La2AlSb4 [P-4m2], (110) surface
functional: r2SCAN+rVV10
surface energy: 0.8 J/m2

CuTaO3 [C2/m]
functional: a search for surface states (r2SCAN)
remark: may differ on a face or cut of like energy
calculated in-gap extent of unoccupied surface states below the bulk CBM: 0.00 eV
calculated in-gap extent of occupied surface states above the bulk VBM: 0.89 eV
calculated total in-gap energy width of surface states: 0.89 eV

Th6Mn23-type Y6Fe23 [Fm-3m], (100) surface
functional: r2SCAN
surface energy: 1.6 J/m2

RaNiO3 [P63/mmc]
functional: r2SCAN+U
V/N: 14 A^3/atom

Bi2MgTe4 [R-3m]
functional: r2SCAN+rVV10
V/N: 33 A^3/atom

Fe2RhPt4Cu [P4mm]
functional: r2SCAN
V/N: 14 A^3/atom

zircon-type lutetium vanadate
functional: r2SCAN
calculated density: 6.30 g/cc
decomposition energy (negative if stable): -195 meV/atom
cohesive energy: 6.64 eV atom⁻¹
measured: density 6.23 g/cm³ (zircon type)

Th2FeB10 [Pbam], (041)-oriented surface, no spin
functional: r2SCAN
work function Φ: 3.8 eV

Ti5Ge [Cmmm]
functional: r2SCAN
net magnetization: 0.0 μB per atom

Li2CdTiO4 [P4122]
functional: HSE06
calculated electronic band gap: 4.4 eV

Zn2InSbO6 [R3]
functional: r2SCAN
V/N: 11 A^3/atom

Sc2NiGe [P21/m]
functional: r2SCAN
calculated density: 5.15 g/cc
decomposition energy (negative if stable): 32 meV/atom
cohesive energy: 4.89 eV atom⁻¹
N(EF): 0.17 per eV per atom

ordered SrSe0.25S0.75 [C2/m]
functional: r2SCAN+rVV10
net magnetization: 0.0 μB per atom

NaBaIrH6 [F-43m]
functional: evGW0 from r2SCAN
Eg^dir (evGW₀): 5.53 eV

Ca(SH)I [P63mc]
functional: r2SCAN+rVV10
calculated density: 3.08 g/cc
decomposition energy (negative if stable): 15 meV/atom
cohesive energy: 3.63 eV atom⁻¹

Cu6TaNbSe8 [F-43m], (310) surface
functional: r2SCAN
surface energy: 0.6 J/m2